Simulation summary

According to ωB97M-V/SMD//B3LYP-D4, the intermediate in the aqueous cleavage of the B-O bond of B(OH)2-OSi(OH)3 (a cluster model of borosilicate glass) by H3PO4 (1 further explicit water, etchant at 1 mol/L, associative path; at this point: adduct) has a Wiberg index of the scissile B–O bond to the leaving group of 0.78, an IAO-derived charge of the boron center of 0.90 e and a net atomic charge of the leaving O from IAO population analysis of -0.90 e.
At the ωB97M-V/SMD//B3LYP-D4 level, the transition state in the aqueous cleavage of the B-O bond of [BF3-OSiH3]⁻ (a cluster model of borosilicate glass) by water (helped by H3PO4) (3 further explicit waters, etchant at 1 mol/L, direct path with no adduct; at this point: B-O forms, B-O breaks and H transfer) shows a Wiberg index of the scissile B–O bond to the leaving group of 0.11, an IAO-derived charge of the boron center of 1.14 e, a net atomic charge of the leaving O from IAO population analysis of -0.90 e and a B-O Wiberg bond order (forming bond) of 0.12.
At the ωB97M-V/SMD//B3LYP-D4 level, the first intermediate in the aqueous cleavage of the B-O bond of B(OH)2-OSi(OH)3 (a cluster model of borosilicate glass) by HF (1 further explicit water, etchant at 1 mol/L, associative path; at this point: adduct) shows a Wiberg index of the scissile B–O bond to the leaving group of 0.77, an IAO-derived charge of the boron center of 0.94 e, a net atomic charge of the leaving O from IAO population analysis of -0.93 e and a Wiberg bond index of the newly formed B–F bond of 0.55.